DFT results

Crystal  Space group  Method  Conduction-electron plasma energy [eV]
Ca4LaO5  I4/m  r2SCAN, from the optical spectrum  3.45